First-principles data

RPBE run on diamond-cubic Ge [Fd-3m], C_Ge–Sb_Ge pair, exp. lattice, q = +1, C3v finished: ⟨d(C–Ge)⟩ (defect C, 3 neighbors, 64-site cell, 1 k-point) = 2.094 Å
r2SCAN+rVV10 run on (2×1) Si0.5Ge0.5(100) with one hydrogen atom chemisorbed on each atom of the surface dimers, etch step (*GeH)(*Si)2Si(OH) + H2O(g) + H2O(g) → (*GeH)(*Si)Si(OH)2 + *SiH + H2O(g) (H2O breaking the Si-Si back bond, with a second H2O as the proton's relay), Si site with initial bond lengths Si–O 1.66 Å, Si–Si 2.35 and 2.36 Å, Si–Ge 2.47 Å, cleavage of the 2.36 Å bond, 1.22 nm² surface cell (remark: one random arrangement of the alloy) finished: TS imaginary frequency (lower bound) = 451 cm-1
r²SCAN run on amorphous indium gallium zinc oxide with an atomic ratio of In:Ga:Zn = 3:2:1, O atom (bonded to 2 In and 2 Ga; 3.08 Å from the defect) at an O vacancy holding one H (charge +1; as H on metal; the missing O was bonded to 1 In, 1 Ga and 1 Zn; nearest metals Ga at 1.8 Å, Zn at 1.9 Å, In at 2.3 Å, Ga at 3.2 Å and Ga at 3.5 Å) (remark: such values missed their lab check; a learned potential made the glass) finished: ¹⁷O quadrupole coupling C_Q (eQV_zz/h) = 2.57 MHz, asymmetry η_Q of the quadrupole coupling tensor = 0.81
DD-r2SCAN run on ZB GaAs, Ir_Ga defect, net magnetization 0 μB (q = +2), 1 μB (q = +1) (remark: such values missed their lab check) finished: full width at half maximum of the emission band at 0 K for electron capture at charge +2 = 0.11 eV
harmonic transition-state theory on RPBE//rev-vdW-DF2 run on elementary step cyclo[C(CH2CH3)(O)CHCCHCH]* + O* -> cyclo[C(CH2CH3)(O)CHCCCH]* + OH* on the Ir(100) surface finished: 200 °C forward rate constant per site at unit coverages, log10(k/s⁻¹) = 0.8, 300 °C forward rate constant per site at unit coverages, log10(k/s⁻¹) = 2.9, 400 °C forward rate constant per site at unit coverages, log10(k/s⁻¹) = 4.5, 300 °C reverse rate constant per site at unit coverages, log10(k/s⁻¹) = 1.9
optB88-vdW//rev-vdW-DF2 run on reaction MoO2(acac)2* + O* → MoO2(CH3C(O)CC(CH3)O)(acac)* + OH* on Mo(110) precovered with 9.1 O per nm², 1.75 nm² cell, acac: acetylacetonate (remark: the same calculation in rev-vdW-DF2 missed its lab check on clean surfaces' barriers; the clean surface's cell may differ in width) finished: transition-state destabilisation relative to the clean surface, both energies referenced to the gas (positive = less stable) = 1.91 eV
r2SCAN + Landauer transport run on tantalum at the Σ3 (111) coherent twin boundary with a [1-10] tilt axis in fcc rhodium, substituted for Rh, areal solute concentration 1.33 atoms/nm² (remark: this method missed its lab check on pure metals' clean boundaries; may not be converged) finished: RA_doped − RA_clean = 0.0682 fΩ m², AR = 0.142 fΩ m², mean electron reflectivity = 23.9 %, Landauer conductance divided by cross-sectional area = 1.684 ×10¹⁵ S/m²
DLPNO-CCSD(T)/CBS//B3LYP-D4 plus ωB97M-V/SMD solvation run on the aqueous cleavage of the Si-O bond of Si(OH)3-OH by HF2⁻, 4 further explicit waters, etchant at 1 mol/L, associative path (remark: this method missed its lab check) finished: ΔG‡(25 °C, largest rise from reactants or any earlier minimum) = 56.1 kJ/mol, log10 of the Eyring rate constant per bond (s⁻¹) at 25 °C and 1 M etchant = 3.0
r²SCAN run on amorphous HfO2 with 6.7 OH per nm², then with OH replaced by Cl at 3.3 per nm², recoil ejection of Hf from the surface, 0 K, 1.19 nm² cell, Hf kicked outward along the normal, 5 Hf-O and 2 Hf-Cl bonds to the surface, 3.39 Å below the topmost atom (remark: not checked against measurements; a learned potential made the glass) finished: energy required to fully detach neutral Hf without re-optimisation of any atomic positions = 24.22 eV
LDA run on Hf0.25Zr0.75O2:Al (Pca2₁, 6.25% cation-site substitution, 1.56% of O sites vacant for charge balance), no applied stress, random alloy modelled by one Zr23Hf7Al2O63 SQS, single-domain, axis convention: 1 the longest axis, 3 parallel to P on the fluorite-referenced branch (remark: not checked against measurements) finished: piezoelectric modulus e31 = -1.26 C/m², piezoelectric modulus e32 = -1.79 C/m², piezoelectric modulus e15 = -0.27 C/m², piezoelectric modulus e24 = 1.02 C/m²
LAK ΔSCF on r2SCAN geometries run on non-crystalline In-Ga oxide of metal composition In:Ga = 3:1, In atom (neighbours O at 2.11, 2.14, 2.15, 2.20, 2.24 and 2.30 Å; nearest metal Ga at 2.96 Å; 3.69 Å from the defect) at interstitial H (charge +1; as a hydroxyl; nearest metals In at 2.7 Å, In at 2.7 Å, In at 2.8 Å, In at 2.9 Å and In at 3.0 Å) (remark: not checked against measurements; a learned potential made the glass; includes a lasting rearrangement of the glass; without the cell's charged background, about 0.2 eV higher per unit of positive charge) finished: XPS chemical shift ΔE_b of the In 3d level relative to its mean in the defect-free film = -0.19 eV
rev-vdW-DF2//r2SCAN+rVV10 run on β-Si3N4(0001) (NH2: 6.0 nm⁻², NH: 6.0 nm⁻²), etch step (*N)2(*NH)SiF + HF(g) + H2O(g) → (*N)2SiF2···*NH2 + H2O(g) (HF adding across the Si-N back bond (to *NH), with H2O as the proton's relay; biaxially strained by -4%), in-plane cell area of 1.38 nm² (remark: not checked against measurements; other bonds change too) finished: ΣE(isolated products) − ΣE(isolated reactants) = 0.30 eV, final-state energy relative to the separated reactants (products still adsorbed) = -0.08 eV, desorption energy of the gas-phase product = 0.38 eV
LAK ΔSCF on r2SCAN geometries run on Mo(110)/a-Al2O3/Mo(110) (+6.2 O/nm²), O atom (bonded to 3 Al at 1.74 to 1.93 Å; 2.8 Å from the defect's centre; 3.1 Å into the amorphous Al2O3 from the electrode's outer plane) at H on O's site (1.0 Å outside the electrode's outer plane) in a stack (remark: atoms' shifts narrowly missed their lab check; one small model of the interface; the stack has a lower, rebuilt form; the shift's zero is unsure by a few tenths of an eV) finished: E_B(O 1s) − ⟨E_B⟩(O 1s in defect-free amorphous Al2O3, 3–5.5 Å from the metal) = -0.59 eV
r²SCAN run on Zn-doped AlSb (F-43m, 6.25% of Al sites substituted, 1.1×10²¹ cm⁻³), periodic doping, neutral charge state, lattice vectors held at pristine r2SCAN+rVV10 values, SOC off (remark: not checked against measurements) finished: relative band velocity at E_F (doped/undoped, with the dopant-array band-folding correction) = 1.01, spectral weight of the unfolded band at the Fermi surface = 84 %, Zn-projected weight of the band at E_F = 3.4 %, band weight on replaced host atom (undoped, at FS) = 0.9 %
r²SCAN run on 4H-SiC, Be_Si–Be_Si pair, lowest-energy configuration for each charge state (remark: not checked against measurements) finished: relaxation volume (charge state -1, electron reservoir at the VBM) = -1.2 Å^3, V_rel (q = -1, E_F = CBM) = -1.6 Å^3, formation energy shift per percent of tensile biaxial (001) strain, q = -1, at E_F = E_V = 130 meV/%, strain derivative of the defect formation energy for uniaxial stress along [100] (tensile strain positive), charge state -1, E_F at the VBM, minimum over defect orientations = 32 meV/%, strain coefficient of the formation energy (tension positive) for uniaxial loading along [100] with free lateral relaxation, most positive over orientations, charge -1, Fermi level at E_V = 77 meV/%
r²SCAN run on excess chlorine atom in a-Al60Ti40, ensemble average over cells (remark: not checked against measurements; a site's energy may be too low, if the glass itself settled; a most stable site has a host atom moved to another place, and a lower one may have been missed; the glass itself settled at a site, which makes this unsure; the chain of hops may not join up in DFT; a learned potential made the glass) finished: ΔZPE of the diffusion activation energy = -0.01 eV